We ran r²SCAN on Pd4Pt3Cu [C2/m] and found that its total magnetic moment per atom is 0.27 Bohr magnetons per atom.
We ran r2SCAN shifted to the HSE06 gap+SOC on BiIO₂Sr [Cmcm] and found that its direct absorption onset at α = 1 μm⁻¹ is 3.92 eV, its calculated optical absorption onset relative to Eg is 0.25 eV, its direct absorption onset at α = 10 μm⁻¹ is 4.40 eV, its coefficient of direct absorption for 589 nm light is 0.00 per μm and its photovoltaic efficiency limit of a 0.5 μm film from direct optical transitions is 0.1 %.
We ran r2SCAN+rVV10 on chalcopyrite CdGeAs2 [I-42d] and found that its bulk modulus B is 64 GPa. When it is measured, the bulk modulus is 70 GPa.
We ran HSE06 on Cs₂GeMgS₄ [Fddd] and found that its calculated electronic band gap is 3.91 eV.
We ran r2SCAN+U on Cl₃La₃O₆Pu [P2₁] and found that its saturation magnetic polarisation Js is 0.10 T.
We ran r²SCAN on the barium lanthanum nickel phosphide BaLaNi₂P₂ [P3̄m1] and found that its imaginary part of the interband dielectric function at 0.5 eV is 30, its imaginary part of the interband dielectric function at 0.75 eV is 24, its imaginary part of the interband dielectric function at 1 eV is 13, its imaginary part of the interband dielectric function at 1.25 eV is 15, its imaginary part of the interband dielectric function at 1.5 eV is 14 and its imaginary part of the interband dielectric function at 2 eV is 8.7.
We ran r²SCAN on Zr4PtGa3 [Pmm2] and found that its L* value is 75, its a* value is 1, its b* value is 5 and its CIE 1976 a,b chroma is 5.
When AlHS₂ [Cmc2₁] is calculated with r2SCAN+rVV10, the average Bader volume of Al is 4.6 Å^3, the average Bader volume of H is 7.0 Å^3 and the average Bader volume of S is 28.2 Å^3.
We ran r²SCAN on Y2PdCuGa4 [Amm2] and found that its bulk modulus B is 101 GPa.
We ran r2SCAN+rVV10 on C₇H₅AlCl₂O₂ [P1̄] and found that its ⟨q_Bader⟩(Al) is 2.53 e, its ⟨q_Bader⟩(H) is 0.08 e, its ⟨q_Bader⟩(C) is 0.22 e, its ⟨q_Bader⟩(O) is -1.41 e and its ⟨q_Bader⟩(Cl) is -0.82 e.
When Sr₃RhZn intermetallic [Pmmn] is calculated with r²SCAN, the formation energy per atom is -0.22 eV per atom.
When Bi₆O₂₀P₄Sr [P1̄] is calculated with r²SCAN, the average Bader volume of Sr is 16.0 Å^3, the average Bader volume of Bi is 18.1 Å^3, the average Bader volume of P is 2.8 Å^3 and the average Bader volume of O is 14.5 Å^3.